r2SCAN run on PdIrTeO6 (#163), 193Ir nuclear gamma resonance (NGR) spectrum finished: quadrupole splitting ΔEQ of Ir = -1.36 mm/s, zz component of the Ir electric-field-gradient tensor in its principal axis system = -8.83 ×10²¹ V/m², (Vxx − Vyy)/Vzz at the Ir site = 0.01
r2SCAN run on AuTi3N2 (#194), 197Au nuclear gamma resonance (NGR) spectrum finished: quadrupole splitting ΔEQ of Au = -3.51 mm/s, zz component of the Au electric-field-gradient tensor in its principal axis system = -33.1 ×10²¹ V/m², (Vxx − Vyy)/Vzz at the Au site = 0.00
r2SCAN run on Zr3IrAu2Zn3 (#189), 197Au nuclear gamma resonance (NGR) spectrum finished: quadrupole splitting ΔEQ of Au = 3.35 mm/s, zz component of the Au electric-field-gradient tensor in its principal axis system = 31.6 ×10²¹ V/m², (Vxx − Vyy)/Vzz at the Au site = 0.00
r2SCAN+rVV10 run on HgAuUTe3 (#63), 197Au nuclear gamma resonance (NGR) spectrum finished: quadrupole splitting ΔEQ of Au = -1.58 mm/s, zz component of the Au electric-field-gradient tensor in its principal axis system = -13.9 ×10²¹ V/m², (Vxx − Vyy)/Vzz at the Au site = 0.69
r2SCAN+rVV10 run on TlAuZrTe3 (#11), 197Au nuclear gamma resonance (NGR) spectrum finished: quadrupole splitting ΔEQ of Au = 0.45 mm/s, zz component of the Au electric-field-gradient tensor in its principal axis system = 3.98 ×10²¹ V/m², (Vxx − Vyy)/Vzz at the Au site = 0.59
r2SCAN run on AuGaS2 (#166), 197Au nuclear gamma resonance (NGR) spectrum finished: quadrupole splitting ΔEQ of Au = -5.11 mm/s, zz component of the Au electric-field-gradient tensor in its principal axis system = -48.2 ×10²¹ V/m², (Vxx − Vyy)/Vzz at the Au site = 0.00
r2SCAN run on Ba3ScIr2O9 (P-3m1), 193Ir Mössbauer spectrum finished: quadrupole splitting ΔEQ of Ir = 0.02 mm/s
r2SCAN run on MgIrSn4 (I4/mcm), 193Ir Mössbauer spectrum finished: quadrupole splitting ΔEQ of Ir = -0.46 mm/s, zz component of the Ir electric-field-gradient tensor in its principal axis system = -3.01 ×10²¹ V/m², (Vxx − Vyy)/Vzz at the Ir site = 0.00